Q: What does rev-vdW-DF2 give for cyclo-CCH2CH2CHCCHCH2CH adsorbed on Pt(111)?
A: The adsorbate net charge from Bader charge analysis is 0.02 e, the ΔΦ_ads at an area of 1.29 nm² per adsorbate is -1.21 eV and the highest adsorbate normal-mode frequency (harmonic approximation) is 2980 cm⁻¹.

Task: estimate the rev-vdW-DF2 result for SiH2I2* on Si-terminated IrSi(011) (b < a < c) at a preadsorbed Ir coverage of 19.1 nm⁻² (cell cross-section 1.57 nm^2) (remark: it may split as it lands).
Answer: adsorbate net charge from Bader charge analysis 0.42 e, work function change upon adsorption, ΔΦ -1.00 eV and highest adsorbate normal-mode frequency (harmonic approximation) 2184 cm⁻¹

Q: What does rev-vdW-DF2 give for SiH3CH3 adsorbed on Si-terminated tetragonal MoSi2(112) precovered with 6.5 Br per nm² (1.24 nm² cell) (remark: the surface itself rearranges; the layer has a lower arrangement that the search missed)?
A: The adsorbate net charge from Bader charge analysis is -0.01 e, the work function change upon adsorption, ΔΦ is -0.08 eV and the highest adsorbate normal-mode frequency (harmonic approximation) is 3023 cm⁻¹.

Task: estimate the rev-vdW-DF2 result for C2H5 adsorbed on Rh(111) with an Cl precoverage of 6.0 nm⁻² (cell cross-section 1.01 nm^2).
Answer: adsorbate net charge from Bader charge analysis -0.03 e, work function change upon adsorption, ΔΦ -0.12 eV and highest adsorbate normal-mode frequency (harmonic approximation) 3051 cm⁻¹

Task: estimate the rev-vdW-DF2 result for COOH* on Si-terminated ZrSi2(021) (c < a < b).
Answer: adsorbate net charge from Bader charge analysis -0.81 e, ΔΦ_ads at an area of 0.92 nm² per adsorbate -0.09 eV and highest adsorbate normal-mode frequency (harmonic approximation) 3544 cm⁻¹

Task: estimate the rev-vdW-DF2 result for Al(CH3CH(CH2)CH3)(dmap) adsorbed on Al-terminated Ni2Al3(10-11) (dmap: 1-dimethylamino-2-propoxide).
Answer: adsorbate net charge from Bader charge analysis -0.59 e, ΔΦ_ads at an area of 1.93 nm² per adsorbate -0.91 eV and highest adsorbate normal-mode frequency (harmonic approximation) 3055 cm⁻¹

Task: estimate the r2SCAN+rVV10 result for Ru(EtCp)2 on bare Ti(0001) (intact molecule, surface coverage 0.84 nm^-2) (remark: partly dissociated, with a bond stretched by over 18%; may include a change of the slab's magnetic state; the slab's magnetism is unchecked; the slab's magnetism is probably much exaggerated; at best metastable, as a reacted form is lower in r2SCAN+rVV10; some Bader basins are ill defined).
Answer: Q_Bader(adsorbate), net -4.52 e

Task: estimate the r2SCAN+rVV10 result for CF2 on an otherwise clean Cu(110) surface (intact molecule, surface coverage 0.93 nm^-2).
Answer: Q_Bader(adsorbate), net -0.36 e and adsorption-induced work function change 0.20 eV

Task: estimate the r2SCAN+rVV10 result for trisilylamine adsorbed on chlorinated rutile TiO2(110), with 2.6 terminal Cl and 2.6 bridging Cl per nm² (intact molecule, surface coverage 0.87 nm^-2) (remark: at best metastable, as a reacted form is lower in r2SCAN+rVV10).
Answer: Q_Bader(adsorbate), net 0.09 e and vacuum-level change caused by the adsorbate -0.43 eV

Task: estimate the rev-vdW-DF2 result for Ni(CH2CHCH2)2 adsorbed on Ni/Si-terminated NiSi(111) precovered with 5.2 Cl per nm² (1.16 nm² cell) (remark: the layer rearranges into a higher form than its reference, and a lower one may exist; the search may have missed a lower arrangement of the layer).
Answer: adsorbate net charge from Bader charge analysis -1.16 e, work function change upon adsorption, ΔΦ -0.82 eV and highest adsorbate normal-mode frequency (harmonic approximation) 3172 cm⁻¹

Task: estimate the rev-vdW-DF2 result for atomic hydrogen adsorbed on the Si-terminated (110) surface of Mo3Si with 8.9 preadsorbed chlorine atoms per nm² (cell cross-section 1.35 nm^2).
Answer: adsorbate net charge from Bader charge analysis -0.36 e, work function change upon adsorption, ΔΦ -0.08 eV and highest adsorbate normal-mode frequency (harmonic approximation) 1222 cm⁻¹

Q: What does rev-vdW-DF2 give for I-precovered (5.9 atoms/nm²), Si-terminated C54-TiSi2(111) with adsorbed SiH3SiHSiH3 (cell cross-section 1.36 nm^2) (remark: the surface itself rearranges; the layer rearranges into a higher form than its reference, and a lower one may exist; the layer has a lower arrangement that the search missed)?
A: The adsorbate net charge from Bader charge analysis is -0.01 e, the work function change upon adsorption, ΔΦ is -0.18 eV and the highest adsorbate normal-mode frequency (harmonic approximation) is 2210 cm⁻¹.

Q: What does rev-vdW-DF2 give for Mo((CH3)3CN)2(N(CH3)2)2 adsorbed on Mo(110) precovered with 4.6 CO per nm² (cell cross-section 1.75 nm^2)?
A: The adsorbate net charge from Bader charge analysis is -1.20 e, the work function change upon adsorption, ΔΦ is -1.24 eV and the highest adsorbate normal-mode frequency (harmonic approximation) is 3080 cm⁻¹.

Q: What does r2SCAN+rVV10 give for dicobalt hexacarbonyl tert-butylacetylene adsorbed on hydroxylated bixbyite In2O3(111), with 3.4 bridging OH per nm² (intact molecule, surface coverage 0.56 nm^-2) (remark: a bond of the surface opens)?
A: The Q_Bader(adsorbate), net is -0.20 e and the vacuum-level change caused by the adsorbate is 1.11 eV.

Q: What does rev-vdW-DF2 give for NiCl on the Al/Ni-terminated (110) surface of NiAl at an initial CH3 coverage of 7.5 nm⁻² (cell cross-section 0.94 nm^2) (remark: the layer rearranges into a lower form than its reference; an adsorbed state may be short-lived)?
A: The adsorbate net charge from Bader charge analysis is -0.74 e, the work function change upon adsorption, ΔΦ is -0.02 eV and the highest adsorbate normal-mode frequency (harmonic approximation) is 348 cm⁻¹.

Task: estimate the rev-vdW-DF2 result for Co(iPr-amd)2 adsorbed on Co/Si-terminated CoSi(100) precovered with 14.1 Si per nm² (1.56 nm² cell, iPr-amd: N,N'-diisopropylacetamidinate).
Answer: adsorbate net charge from Bader charge analysis -0.22 e, work function change upon adsorption, ΔΦ -0.97 eV and highest adsorbate normal-mode frequency (harmonic approximation) 3088 cm⁻¹

Q: What does rev-vdW-DF2 give for atomic H on Al(CH3)-precovered (4.0 nm⁻²) Al/Rh-terminated RhAl(110) (cell cross-section 1.01 nm^2)?
A: The adsorbate net charge from Bader charge analysis is -0.36 e, the work function change upon adsorption, ΔΦ is -0.01 eV and the highest adsorbate normal-mode frequency (harmonic approximation) is 1066 cm⁻¹.

Task: estimate the rev-vdW-DF2 result for tmeda adsorbed on Si-terminated NiSi2(111) precovered with 15.6 Ni per nm² (1.15 nm² cell, tmeda: tetramethylethylenediamine).
Answer: adsorbate net charge from Bader charge analysis 0.10 e, work function change upon adsorption, ΔΦ -1.48 eV and highest adsorbate normal-mode frequency (harmonic approximation) 3044 cm⁻¹

Task: estimate the r2SCAN+rVV10 result for C2H4 adsorbed on bare bixbyite Y2O3(111) (coverage 0.52 per nm², intact).
Answer: Q_Bader(adsorbate), net -0.01 e and vacuum-level change caused by the adsorbate -0.13 eV

Q: What does r2SCAN+rVV10 give for SiMe3(NHSiMe3) adsorbed on bare GaAs(110) (coverage 0.74 per nm², intact)?
A: The Q_Bader(adsorbate), net is 0.05 e and the vacuum-level change caused by the adsorbate is -1.00 eV.

Task: estimate the rev-vdW-DF2 result for CHCHCHC on θ-CuAl2(101), Al/Cu termination.
Answer: adsorbate net charge from Bader charge analysis -2.56 e, ΔΦ_ads at an area of 1.41 nm² per adsorbate -0.19 eV and highest adsorbate normal-mode frequency (harmonic approximation) 3051 cm⁻¹

Q: What does rev-vdW-DF2 give for CH3N(CH)CH3 adsorbed on Al-terminated D023-ZrAl3(110)?
A: The adsorbate net charge from Bader charge analysis is -1.41 e, the ΔΦ_ads at an area of 1.47 nm² per adsorbate is -0.47 eV and the highest adsorbate normal-mode frequency (harmonic approximation) is 3016 cm⁻¹.

Task: estimate the rev-vdW-DF2 result for Ir(Me-amd)(CO)2 adsorbed on Ir(111) precovered with 7.4 O per nm² (1.61 nm² cell, Me-amd: N,N'-dimethylacetamidinate).
Answer: adsorbate net charge from Bader charge analysis 0.02 e, work function change upon adsorption, ΔΦ -0.96 eV and highest adsorbate normal-mode frequency (harmonic approximation) 3041 cm⁻¹

Q: What does r2SCAN+rVV10 give for O3 adsorbed on fluorinated hexagonal La2O3(0001) with 15.0 F per nm² (intact molecule, surface coverage 0.83 nm^-2) (remark: one of several forms of this termination; the surface is metastable, as it has a lower form; a bond of the surface opens)?
A: The Q_Bader(adsorbate), net is -0.76 e, the vacuum-level change caused by the adsorbate is 0.18 eV and the absolute Hirshfeld spin moment of the adsorbate is 0.96 μ_B.